Calculated properties

Q: What does PBE give for Sc$_{4}$AlN$_{5}$ [C2/m] (remark: doubtful: the gap is so narrow that the bands may be inverted)?
A: The hole mass (harmonic mean over directions) is 0.393 m_e.

Q: What does PBE give for RbBa2PCl2 [P-6m2] (remark: doubtful)?
A: The hole mass (harmonic mean over directions) is 5.052 m_e.